DFT results

PET-OMat-S (machine-learned potential) predicts that Ta₅Ru (C2/m) (-3% [010] uniaxial strain) has an atomic volume of 17.3 Å³ per atom. HSE06 gives MgCN₂ (R3̄m) (biaxial ε_∥ = -1%, (0001) plane) a calculated minimum vertical band gap of 5.909 eV. SevenNet-0 (machine-learned potential) gives ScTiMn₄ (F4̄3m) (remark: without LO-TO splitting) a highest-frequency Γ mode without LO–TO splitting of 317 cm^-1. PBEsol predicts that Cs₃In₂I₅ (C2/m) has an atomic volume of 48.4 Å³ per atom. r2SCAN+D3(BJ)-ATM gives Ti3PtZn2 (P-3m1) an atomic volume of 15.2 Å³ per atom. vdW-DF2 gives BaRaCaSeO₆ (F4̄3m) an E_form of -2.36 eV/atom. PBEsol predicts that CaTiF₆ (C2/m) has a lowest optical phonon frequency at Γ (imaginary shown as negative) of 19.77 cm^-1, an average ε_∞ of 2.154 and a long-wavelength refractive index n_∞ averaged over polarisation directions of 1.468. HISS gives MgSnP2 (I-42d) a highest phonon frequency at q = 0 for the cell used in the calculation of 377.9 cm^-1.